Simulation summary

[scalar-relativistic CCSD(T)] an isolated pair of neutral As and Lu atoms, lowest electronic state found, head-on collision, by centre-of-mass energy (remark: not checked against measurements): distance of closest approach (at 1 eV) = 1.909 Å, distance of closest approach (at 3 eV) = 1.825 Å, distance of closest approach (at 10 eV) = 1.643 Å, distance of closest approach (at 30 eV) = 1.404 Å, distance of closest approach (at 100 eV) = 1.133 Å, distance of closest approach (at 300 eV) = 0.892 Å
[scalar-relativistic Hartree-Fock] He–Ar pair (neutral atoms, isolated), head-on impact, CM-frame energies, lowest electronic state obtained (remark: the same calculation in r2SCAN missed its lab check on noble gases' repulsion below 80 eV): distance of closest approach (at 1 eV) = 1.907 Å, distance of closest approach (at 3 eV) = 1.601 Å, distance of closest approach (at 10 eV) = 1.244 Å, distance of closest approach (at 30 eV) = 0.866 Å, distance of closest approach (at 100 eV) = 0.550 Å, distance of closest approach (at 300 eV) = 0.360 Å